First-principles data

compound & space group & case & theory & calculated energy band gap [eV] & experimental value \\
\hline
HfPb2 & Cmcm & - & v2-sregTM & 0.00 & - \\
AgSbS2 & P4mm & - & MS2 & 0.00 & AgSbS2 (phase not stated): band gap 1.72 eV \\
orthorhombic InGa₄Sb₅ & Imm2 & with the lattice vectors of InAl₄Sb₅ & GW (G0W0 from r2SCAN) & 0.60 & - \\
rhombohedral CdHfO₃ & R3̄ & at 6 GPa & GW (G0W0 from PBE) & 4.53 & - \\
orthorhombic ZrSnSe₄ & Imm2 & - & HSE12s & 0.85 & - \\
chalcopyrite AgAlTe₂ & - & (100) in-plane biaxial strain of -3% & mBJ & 2.09 & unstrained AgAlTe2 (chalcopyrite, I-42d): band gap 2.27 eV (300 K) \\
CuZnHgBSe4 & I-4 & +0.5% uniaxial strain along [100] & r2SCAN & 0.49 & - \\
tetragonal RbCd₂Zn₂As₃ & P4̄m2 & with the lattice vectors of RbMg₂Zn₂As₃ & PBEsol & 0.29 & - \\
monoclinic GdO₂ & C2/m & - & HSE06 & 5.24 & - \\
orthorhombic FeCo₄Pt₆Cu & Pmm2 & - & vdW-DF2 & 0.00 & - \\
rhombohedral NbSn₂S₃Se₃ & R3 & at 6 GPa & HSE06 & 0.00 & - \\
AgCu3Al3 & I4mm & - & MS-PBEl & 0.00 & - \\